Relaxed structures from a DFT study of Cd on Si's site at the perfect 60° dislocation in Si (Fd-3m)

They can include metastable forms and reference structures, such as a clean host or a free molecule. Learned potentials proposed many of the starting structures, and made any amorphous part.

The defect in the dipole's cell (CdSi575, charge -2), relaxed in r2SCAN:
576
Lattice="18.2425 -18.9558 -1.0481 21.6862 18.9558 0.6063 0 0 15.3992" pbc="T T T"
Si 23.825 -0.401 -0.186
Si 25.966 0.444 -0.193
Si 17.624 -2.763 -0.062
Si 19.821 -16.204 0.008
Si 22.105 -15.407 0.021
Si 22.266 -5.92 0.049
Si 15.476 -3.599 0.006
Si 22.111 -3.552 -0.035
Si 24.319 -2.738 -0.019
Si 15.499 -15.418 0.064
Si 15.645 -13.072 0.134
Si 22.269 -13.042 0.07
Si 24.539 -12.281 0.111
Si 17.848 -12.244 0.087
Si 17.895 -9.886 0.106
Si 24.588 -9.893 0.107
Si 20.104 -9.082 0.081
Si 13.5 -6.836 0.144
Si 20.055 -6.718 0.05
Si 26.866 -6.677 0.122
Si 15.641 -5.952 0.086
Si 11.299 -3.182 0.141
Cd 29.193 -3.229 0.098
Si 13.538 -9.154 0.174
Si 26.832 -9.087 0.167
Si 29.107 -5.833 0.189
Si 11.339 -9.886 0.341
Si 10.894 -0.933 0.329
Si 31.684 -2.57 0.383
Si 32.318 -0.301 0.45
Si 9.127 -6.145 0.481
Si 38.799 -0.424 0.51
Si 34.552 0.437 0.516
Si 6.912 -6.786 0.603
Si 9.144 -3.859 0.586
Si 34.974 2.757 0.728
Si 4.993 -2.747 0.754
Si 30.787 3.833 0.894
Si 33.021 6.764 0.878
Si 5.438 -0.411 0.967
Si 7.711 0.31 1.037
Si 1.147 0.411 0.972
Si 30.806 6.119 1
Si 8.402 2.619 1.132
Si 28.595 9.864 1.139
Si 29.038 0.878 1.151
Si 28.638 3.132 1.335
Si 10.843 3.291 1.341
Si 10.842 5.744 1.295
Si 26.437 6.812 1.334
Si 13.084 9.057 1.314
Si 26.397 9.131 1.306
Si 24.302 13.068 1.348
Si 17.674 5.913 1.433
Si 24.291 5.94 1.394
Si 13.096 6.634 1.359
Si 19.886 6.711 1.431
Si 19.833 9.075 1.401
Si 15.34 9.866 1.374
Si 22.045 9.881 1.376
Si 22.095 12.24 1.395
Si 15.386 12.262 1.373
Si 17.662 13.024 1.413
Si 24.462 15.419 1.417
Si 15.623 2.722 1.494
Si 22.306 2.748 1.541
Si 17.83 3.547 1.514
Si 24.454 3.59 1.473
Si 17.84 15.394 1.462
Si 20.123 16.188 1.474
Si 13.975 -0.459 1.674
Si 20.538 -0.412 1.725
Si 16.114 0.386 1.661
Si 22.715 0.406 1.73
Si 27.154 -0.292 1.789
Si 18.76 -15.399 1.947
Si 18.754 -3.567 1.879
Si 14.375 -2.81 1.925
Si 20.936 -2.761 1.867
Si 16.525 -16.237 1.97
Si 18.931 -13.039 2.002
Si 21.168 -12.237 1.996
Si 21.222 -9.869 2.006
Si 16.795 -9.098 2.036
Si 23.459 -9.077 2.02
Si 16.739 -6.745 2.012
Si 23.432 -6.694 1.984
Si 18.923 -5.928 1.966
Si 25.666 -5.874 2.01
Si 12.364 -3.91 2.045
Si 25.53 -3.48 1.968
Si 27.713 -2.576 2.049
Si 14.575 -12.263 2.067
Si 14.612 -9.927 2.095
Si 27.977 -9.923 2.109
Si 30.225 -6.657 2.122
Si 12.435 -6.192 2.122
Si 32.512 -5.871 2.242
Si 31.184 0.701 2.248
Si 10.235 -9.166 2.304
Si 32.707 -3.478 2.288
Si 10.23 -6.866 2.365
Si 35.028 -2.767 2.374
Si 35.517 -0.428 2.439
Si 8.126 -2.953 2.546
Si 37.78 0.381 2.459
Si 5.864 -5.965 2.551
Si 5.94 -3.638 2.647
Si 33.954 3.612 2.669
Si 10.847 -0.9 2.774
Si 31.75 2.927 2.758
Si 34.055 5.941 2.774
Si 2.193 -0.398 2.897
Si 4.481 0.405 2.936
Si 8.569 -0.671 2.957
Si 4.954 2.742 2.994
Si 29.714 6.824 2.974
Si 29.696 9.126 3.035
Si 7.3 3.464 3.06
Si 7.42 5.854 3.092
Si 27.549 6.039 3.24
Si 9.709 6.599 3.198
Si 11.975 9.884 3.241
Si 25.308 9.934 3.225
Si 12.149 2.623 3.321
Si 14.286 5.873 3.306
Si 16.519 6.694 3.345
Si 23.187 6.732 3.318
Si 16.478 9.074 3.309
Si 23.133 9.086 3.294
Si 18.718 9.862 3.326
Si 18.771 12.231 3.335
Si 25.344 12.26 3.258
Si 21.013 13.032 3.33
Si 25.536 2.821 3.43
Si 14.397 3.492 3.383
Si 21.173 3.56 3.446
Si 27.64 3.713 3.362
Si 21.004 5.918 3.363
Si 21.196 15.393 3.389
Si 23.439 16.22 3.371
Si 12.689 0.305 3.501
Si 18.991 2.748 3.461
Si 17.221 -0.425 3.629
Si 19.383 0.401 3.621
Si 23.921 -0.39 3.681
Si 26.074 0.524 3.687
Si 22.084 -3.549 3.827
Si 17.632 -2.768 3.794
Si 24.292 -2.746 3.837
Si 19.826 -16.196 3.861
Si 15.464 -15.433 3.901
Si 22.107 -15.393 3.871
Si 22.274 -13.027 3.919
Si 17.839 -12.252 3.935
Si 20.1 -9.085 3.929
Si 20.053 -6.72 3.896
Si 15.64 -5.958 3.941
Si 22.264 -5.918 3.893
Si 15.486 -3.603 3.851
Si 11.22 -3.001 3.853
Si 15.629 -13.079 3.972
Si 24.547 -12.263 3.958
Si 17.889 -9.892 3.954
Si 24.596 -9.87 3.954
Si 26.852 -9.07 4.012
Si 13.512 -6.875 4.049
Si 26.842 -6.644 3.961
Si 29.092 -5.753 4.01
Si 29.04 -3.294 3.969
Si 13.542 -9.185 4.053
Si 11.336 -9.908 4.197
Si 31.501 -2.647 4.17
Si 32.061 -0.31 4.198
Si 9.137 -6.099 4.318
Si 34.405 0.407 4.322
Si 6.923 -6.759 4.444
Si 9.137 -3.801 4.409
Si 38.817 -0.428 4.37
Si 5.019 -2.748 4.621
Si 34.922 2.732 4.56
Si 33.012 6.74 4.736
Si 1.141 0.419 4.82
Si 30.801 3.779 4.765
Si 5.539 -0.424 4.858
Si 30.798 6.078 4.861
Si 7.882 0.288 4.975
Si 8.435 2.624 4.993
Si 28.599 9.888 4.983
Si 26.424 6.854 5.129
Si 26.393 9.165 5.126
Si 10.858 3.297 5.2
Si 10.848 5.746 5.151
Si 24.288 5.957 5.245
Si 13.104 6.623 5.219
Si 13.093 9.04 5.174
Si 15.343 9.862 5.228
Si 22.045 9.883 5.226
Si 22.096 12.243 5.247
Si 15.387 12.258 5.218
Si 24.308 13.064 5.21
Si 15.61 2.723 5.341
Si 28.714 2.979 5.318
Si 24.436 3.608 5.338
Si 17.67 5.91 5.284
Si 19.884 6.709 5.284
Si 19.833 9.074 5.252
Si 17.667 13.017 5.266
Si 17.87 15.383 5.328
Si 24.477 15.418 5.281
Si 20.141 16.185 5.335
Si 22.296 2.755 5.385
Si 17.824 3.542 5.364
Si 13.842 -0.504 5.496
Si 16.008 0.375 5.496
Si 22.71 0.411 5.546
Si 20.546 -0.411 5.558
Si 18.747 -3.573 5.738
Si 20.924 -2.761 5.725
Si 27.238 -0.321 5.669
Si 16.505 -16.233 5.811
Si 18.749 -15.402 5.794
Si 21.165 -12.239 5.847
Si 23.419 -6.699 5.834
Si 18.929 -5.931 5.817
Si 12.289 -3.742 5.807
Si 25.539 -3.501 5.787
Si 14.374 -2.813 5.761
Si 18.925 -13.042 5.852
Si 14.59 -12.279 5.922
Si 21.219 -9.871 5.856
Si 16.799 -9.098 5.887
Si 23.457 -9.081 5.871
Si 16.746 -6.743 5.862
Si 12.386 -6.067 5.938
Si 25.655 -5.885 5.87
Si 27.797 -2.642 5.861
Si 14.627 -9.953 5.955
Si 27.976 -9.911 5.959
Si 30.221 -6.603 5.973
Si 10.238 -9.148 6.145
Si 32.514 -5.865 6.086
Si 32.631 -3.472 6.115
Si 10.22 -6.846 6.205
Si 34.987 -2.757 6.187
Si 35.462 -0.419 6.246
Si 31.368 0.649 6.217
Si 37.751 0.385 6.286
Si 5.883 -5.96 6.406
Si 8.19 -2.952 6.419
Si 29.087 0.878 6.402
Si 5.988 -3.63 6.51
Si 33.995 3.618 6.533
Si 31.807 2.931 6.633
Si 34.07 5.945 6.63
Si 2.176 -0.393 6.73
Si 4.444 0.418 6.747
Si 4.955 2.749 6.836
Si 29.705 6.845 6.814
Si 8.773 -0.728 6.915
Si 7.302 3.482 6.9
Si 7.421 5.869 6.937
Si 29.699 9.145 6.876
Si 9.71 6.609 7.046
Si 27.572 3.887 7.13
Si 27.5 6.17 7.057
Si 23.137 9.095 7.145
Si 11.966 9.912 7.068
Si 25.326 9.91 7.085
Si 25.364 12.247 7.114
Si 12.153 2.591 7.181
Si 14.396 3.477 7.241
Si 14.285 5.86 7.163
Si 21.011 5.917 7.213
Si 16.516 6.688 7.197
Si 23.191 6.747 7.17
Si 16.478 9.069 7.16
Si 18.717 9.858 7.178
Si 18.769 12.226 7.188
Si 21.009 13.027 7.183
Si 21.197 15.387 7.246
Si 23.43 16.224 7.218
Si 18.99 2.749 7.31
Si 25.555 2.796 7.252
Si 21.174 3.556 7.299
Si 17.216 -0.422 7.443
Si 12.753 0.277 7.426
Si 23.82 -0.401 7.513
Si 19.39 0.402 7.451
Si 25.961 0.443 7.503
Si 17.611 -2.765 7.637
Si 19.823 -16.2 7.708
Si 22.109 -15.4 7.721
Si 20.05 -6.721 7.749
Si 22.261 -5.923 7.747
Si 15.466 -3.6 7.706
Si 22.102 -3.557 7.663
Si 24.314 -2.74 7.679
Si 15.478 -15.435 7.765
Si 15.634 -13.083 7.833
Si 22.275 -13.032 7.77
Si 17.84 -12.251 7.787
Si 24.549 -12.266 7.811
Si 17.89 -9.891 7.805
Si 24.596 -9.871 7.807
Si 20.101 -9.085 7.781
Si 13.498 -6.836 7.844
Si 26.843 -6.64 7.821
Si 15.639 -5.953 7.786
Si 29.087 -3.296 7.837
Si 11.299 -3.182 7.841
Si 13.537 -9.154 7.873
Si 26.853 -9.068 7.867
Si 29.099 -5.752 7.886
Si 11.338 -9.885 8.041
Si 10.895 -0.934 8.03
Si 31.537 -2.639 8.054
Si 32.223 -0.326 8.144
Si 9.128 -6.144 8.181
Si 38.797 -0.424 8.211
Si 34.501 0.393 8.215
Si 6.913 -6.786 8.302
Si 9.145 -3.859 8.286
Si 34.944 2.73 8.427
Si 5.001 -2.747 8.454
Si 30.79 3.837 8.595
Si 33.021 6.765 8.578
Si 5.442 -0.411 8.667
Si 7.715 0.311 8.736
Si 1.148 0.413 8.672
Si 30.806 6.123 8.7
Si 29.04 0.911 8.85
Si 8.404 2.62 8.832
Si 28.596 9.864 8.839
Si 28.634 3.16 9.038
Si 10.844 3.291 9.041
Si 10.842 5.746 8.995
Si 26.436 6.816 9.035
Si 13.084 9.066 9.015
Si 26.396 9.133 9.006
Si 24.305 13.066 9.048
Si 17.675 5.912 9.133
Si 24.288 5.948 9.088
Si 13.096 6.636 9.059
Si 19.887 6.709 9.131
Si 19.836 9.072 9.101
Si 15.341 9.867 9.075
Si 22.046 9.881 9.078
Si 22.097 12.239 9.096
Si 15.382 12.264 9.073
Si 17.66 13.023 9.113
Si 24.472 15.417 9.116
Si 15.624 2.716 9.194
Si 22.305 2.749 9.237
Si 17.828 3.547 9.215
Si 24.449 3.601 9.162
Si 17.828 15.393 9.164
Si 20.119 16.189 9.175
Si 13.975 -0.46 9.374
Si 20.533 -0.411 9.42
Si 16.115 0.382 9.362
Si 22.71 0.406 9.429
Si 27.174 -0.292 9.457
Si 18.756 -15.399 9.644
Si 18.743 -3.57 9.572
Si 25.54 -3.49 9.641
Si 14.371 -2.811 9.627
Si 20.921 -2.761 9.557
Si 16.519 -16.238 9.668
Si 18.929 -13.039 9.701
Si 21.168 -12.237 9.696
Si 21.221 -9.868 9.705
Si 16.793 -9.1 9.736
Si 23.459 -9.076 9.723
Si 16.737 -6.747 9.711
Si 23.422 -6.695 9.685
Si 18.92 -5.93 9.666
Si 25.657 -5.878 9.725
Si 12.361 -3.911 9.747
Si 27.792 -2.611 9.692
Si 14.572 -12.265 9.767
Si 14.61 -9.928 9.794
Si 27.975 -9.916 9.813
Si 30.219 -6.609 9.85
Si 12.434 -6.193 9.822
Si 10.234 -9.166 10.004
Si 32.514 -5.875 9.951
Si 32.628 -3.486 10.002
Si 31.165 0.706 9.971
Si 10.229 -6.866 10.066
Si 34.986 -2.763 10.053
Si 35.498 -0.431 10.139
Si 8.128 -2.953 10.247
Si 37.769 0.38 10.154
Si 5.866 -5.965 10.251
Si 5.943 -3.639 10.348
Si 33.951 3.609 10.37
Si 10.848 -0.901 10.476
Si 31.746 2.932 10.462
Si 34.052 5.939 10.474
Si 2.197 -0.397 10.594
Si 4.484 0.406 10.634
Si 8.571 -0.671 10.657
Si 4.957 2.744 10.692
Si 29.713 6.825 10.675
Si 29.696 9.127 10.735
Si 7.302 3.467 10.758
Si 7.422 5.859 10.792
Si 27.548 6.042 10.941
Si 9.71 6.603 10.897
Si 11.964 9.907 10.924
Si 25.309 9.933 10.927
Si 12.151 2.622 11.021
Si 14.289 5.866 10.999
Si 16.52 6.693 11.044
Si 23.189 6.73 11.019
Si 16.479 9.075 11.01
Si 23.135 9.084 10.995
Si 18.72 9.86 11.024
Si 18.771 12.229 11.034
Si 25.346 12.259 10.959
Si 21.013 13.031 11.029
Si 25.54 2.82 11.099
Si 14.399 3.486 11.079
Si 21.175 3.558 11.145
Si 27.642 3.717 11.073
Si 21.005 5.916 11.062
Si 21.205 15.391 11.081
Si 23.446 16.22 11.065
Si 12.69 0.304 11.202
Si 18.992 2.748 11.16
Si 17.222 -0.427 11.329
Si 19.384 0.4 11.321
Si 23.918 -0.386 11.373
Si 26.072 0.529 11.369
Si 22.083 -3.55 11.496
Si 17.633 -2.77 11.494
Si 24.287 -2.743 11.523
Si 19.826 -16.196 11.557
Si 15.462 -15.434 11.601
Si 22.107 -15.393 11.569
Si 22.274 -13.028 11.618
Si 17.838 -12.253 11.634
Si 20.1 -9.085 11.629
Si 20.052 -6.72 11.596
Si 15.64 -5.959 11.641
Si 22.263 -5.919 11.598
Si 15.487 -3.604 11.551
Si 11.221 -3.002 11.557
Si 15.629 -13.079 11.671
Si 24.546 -12.263 11.658
Si 17.889 -9.892 11.653
Si 24.595 -9.87 11.657
Si 26.85 -9.07 11.719
Si 13.512 -6.876 11.748
Si 26.84 -6.643 11.677
Si 29.031 -3.29 11.685
Si 13.541 -9.186 11.753
Si 29.088 -5.751 11.754
Si 11.335 -9.91 11.896
Si 31.492 -2.645 11.919
Si 32.055 -0.31 11.917
Si 9.136 -6.099 12.018
Si 34.401 0.406 12.03
Si 6.923 -6.76 12.144
Si 9.137 -3.801 12.112
Si 38.817 -0.429 12.061
Si 5.019 -2.749 12.32
Si 34.92 2.731 12.262
Si 33.01 6.738 12.436
Si 1.141 0.419 12.513
Si 30.794 3.775 12.472
Si 5.539 -0.424 12.557
Si 30.796 6.074 12.561
Si 7.882 0.288 12.674
Si 8.435 2.624 12.692
Si 28.599 9.888 12.684
Si 10.848 5.746 12.849
Si 26.425 6.852 12.833
Si 26.394 9.163 12.828
Si 10.858 3.297 12.898
Si 24.293 5.944 12.94
Si 13.105 6.621 12.901
Si 13.094 9.037 12.856
Si 15.342 9.864 12.925
Si 22.046 9.88 12.926
Si 22.097 12.241 12.946
Si 15.385 12.262 12.936
Si 24.308 13.063 12.909
Si 15.613 2.722 13.041
Si 28.713 2.954 13.023
Si 24.446 3.591 13.029
Si 17.672 5.908 12.983
Si 19.885 6.708 12.983
Si 19.834 9.073 12.952
Si 17.666 13.017 12.961
Si 17.867 15.382 13
Si 24.477 15.418 12.979
Si 20.14 16.184 13.012
Si 22.3 2.753 13.083
Si 17.827 3.541 13.064
Si 13.844 -0.505 13.196
Si 16.011 0.374 13.196
Si 22.714 0.411 13.248
Si 20.551 -0.413 13.255
Si 27.204 -0.305 13.332
Si 18.76 -3.571 13.432
Si 20.941 -2.761 13.417
Si 16.511 -16.233 13.508
Si 18.752 -15.402 13.491
Si 18.926 -13.041 13.55
Si 21.165 -12.24 13.546
Si 23.427 -6.698 13.537
Si 18.932 -5.93 13.518
Si 12.292 -3.742 13.509
Si 25.509 -3.489 13.455
Si 14.377 -2.814 13.463
Si 27.691 -2.582 13.495
Si 14.591 -12.278 13.622
Si 21.219 -9.871 13.555
Si 16.8 -9.096 13.586
Si 23.456 -9.082 13.574
Si 16.748 -6.742 13.562
Si 12.386 -6.067 13.638
Si 25.66 -5.879 13.586
Si 14.629 -9.952 13.654
Si 27.978 -9.918 13.662
Si 30.223 -6.653 13.7
Si 10.238 -9.149 13.845
Si 32.507 -5.856 13.799
Si 32.687 -3.456 13.845
Si 10.221 -6.847 13.905
Si 35.021 -2.762 13.866
Si 35.479 -0.419 13.945
Si 31.371 0.64 13.941
Si 37.76 0.385 13.98
Si 5.882 -5.96 14.106
Si 8.187 -2.952 14.12
Si 29.082 0.84 14.104
Si 5.984 -3.629 14.211
Si 33.994 3.619 14.236
Si 31.806 2.925 14.334
Si 34.07 5.945 14.329
Si 2.173 -0.394 14.426
Si 4.441 0.416 14.445
Si 4.953 2.747 14.534
Si 29.705 6.842 14.515
Si 8.771 -0.728 14.615
Si 7.3 3.479 14.598
Si 7.419 5.864 14.637
Si 29.699 9.143 14.576
Si 9.709 6.606 14.744
Si 11.977 9.887 14.748
Si 27.575 3.875 14.832
Si 27.502 6.159 14.757
Si 23.139 9.087 14.845
Si 25.325 9.909 14.785
Si 25.362 12.247 14.814
Si 12.153 2.592 14.88
Si 14.395 3.481 14.936
Si 14.283 5.865 14.857
Si 21.012 5.916 14.913
Si 16.516 6.688 14.895
Si 23.196 6.735 14.868
Si 16.476 9.069 14.859
Si 18.715 9.859 14.875
Si 18.768 12.228 14.886
Si 21.008 13.028 14.879
Si 21.189 15.388 14.936
Si 23.424 16.224 14.912
Si 18.995 2.747 15.01
Si 25.555 2.789 14.955
Si 21.179 3.555 14.998
Si 17.221 -0.42 15.144
Si 12.753 0.278 15.124
Si 19.396 0.4 15.151
